At the rev-vdW-DF2//r²SCAN+rVV10 level, the reaction [C4H10O3P]* + Ru(chd)(CO)3 → [C4H10O3P]Ru(chd)(CO)2* + CO (Ru(chd)(CO)3 = tricarbonyl(1,3-cyclohexadiene)ruthenium) at a full inhibitor layer of butylphosphonic acid (bound by BuPO3H2 + OH* → PC4H10O3* + H2O; 0.7 per nm²) on methylated amorphous SiO2 with 2.8 × 10¹⁴ Si-CH3/cm² and 1.4 × 10¹⁴ OH/cm² (SiOCH model) (A = 1.45 nm² per cell) (remark: not checked against measurements; an unconfirmed saddle; one patch of a glass that a learned potential made; the slab may have a lower form) shows a saddle-point energy relative to the isolated reactants of 1.89 eV and a reaction barrier from the adsorbed state of 2.49 eV.
At the rev-vdW-DF2//r²SCAN+rVV10 level, the reaction [C4H9S]* + Hf(NO3)4 → NO3* + [C4H9S]Hf(NO3)3 at a full inhibitor layer of butanethiol (bound by BuSH → C4H9S* + ½ H2; 5.7 per nm²) on pristine Ru(0001) (A = 1.57 nm² per cell) (remark: not checked against measurements; from a constrained structure, not a true saddle) shows a saddle-point energy relative to the isolated reactants of 3.75 eV.